Computed values

## LiCo3C (space group Pm-3m, cubic)
r²SCAN results
bulk modulus K: 158 GPa

## Ti3TaFe4Sb4 (space group P-43m, cubic)
r²SCAN results
bulk modulus K: 117 GPa

## Ni2RhPd2 (space group R-3m, rhombohedral)
r²SCAN results
bulk modulus K: 197 GPa

## Li2Fe3ScTe6 (space group P-31m, trigonal)
r²SCAN results
bulk modulus K: 51 GPa

## Nd3Tb3CrSbTe (space group P-6)
PBEsol results
bulk modulus K: 56 GPa

## germanous oxide (space group P21/c, monoclinic)
r2SCAN+rVV10 results
bulk modulus K: 26 GPa

## D024 ZrPt3 (space group P63/mmc)
r²SCAN results
bulk modulus K: 241 GPa

## TaVC (space group P3m1)
r²SCAN results
bulk modulus K: 250 GPa

## Be4Al7BO16 (space group P1)
r²SCAN results
bulk modulus K: 230 GPa

## CoRhSi (space group Cmcm)
r²SCAN results
bulk modulus K: 225 GPa

## Sr3CaMn2W2O12 (space group P1, triclinic)
r2SCAN+U results
bulk modulus K: 140 GPa

## Sr2LaTaO6 (space group P21, monoclinic)
r²SCAN results
bulk modulus K: 127 GPa